First-principles data

LaNiAu2 (Cmcm, no. 63) was studied in r2SCAN meta-GGA, where its hyperbolic bandwidth equals 0.00 eV and its mean imaginary part of the interband dielectric function from 800 to 2500 nm equals 34.
WRhPt (I4mm) was studied in r2SCAN meta-GGA, where its hyperbolic bandwidth equals 0.00 eV and its mean imaginary part of the interband dielectric function from 800 to 2500 nm equals 62.
MgMnRhCu (I-4m2, no. 119) was studied in r2SCAN meta-GGA, where its hyperbolic bandwidth equals 0.00 eV and its mean imaginary part of the interband dielectric function from 800 to 2500 nm equals 48.
Y3Pd2Ag2 (Cmmm, no. 65) was studied in r2SCAN meta-GGA, where its hyperbolic bandwidth equals 0.00 eV and its mean imaginary part of the interband dielectric function from 800 to 2500 nm equals 28.
Within r2SCAN meta-GGA, Rh4Ir (I4/m, no. 87) is found to have a hyperbolic bandwidth of 0.00 eV and a mean imaginary part of the interband dielectric function from 800 to 2500 nm of 64.
Within r2SCAN meta-GGA, Nb2RuAu (P4/mmm, no. 123) is found to have a hyperbolic bandwidth of 0.00 eV and a mean imaginary part of the interband dielectric function from 800 to 2500 nm of 49.
Ti6NiP2 (P-62m, no. 189) was studied in r2SCAN meta-GGA, where its hyperbolic bandwidth equals 0.00 eV and its mean imaginary part of the interband dielectric function from 800 to 2500 nm equals 38.
Within r2SCAN meta-GGA, CaZn (Pnma, no. 62) is found to have a hyperbolic bandwidth of 0.00 eV and a mean imaginary part of the interband dielectric function from 800 to 2500 nm of 31.
Within r2SCAN meta-GGA, Ni7Ge (P-6m2, no. 187) is found to have a hyperbolic bandwidth of 0.00 eV and a mean imaginary part of the interband dielectric function from 800 to 2500 nm of 55.
La3Mg4Al2 (C2/m, no. 12) was studied in r2SCAN meta-GGA, where its hyperbolic bandwidth equals 0.00 eV and its mean imaginary part of the interband dielectric function from 800 to 2500 nm equals 36.
Within r2SCAN meta-GGA, Mg6IrZn (I4/mmm, no. 139) is found to have a hyperbolic bandwidth of 0.00 eV and a mean imaginary part of the interband dielectric function from 800 to 2500 nm of 44.
Y3Ni7Si4 (C2/m, no. 12) was studied in r2SCAN meta-GGA, where its hyperbolic bandwidth equals 0.00 eV and its mean imaginary part of the interband dielectric function from 800 to 2500 nm equals 40.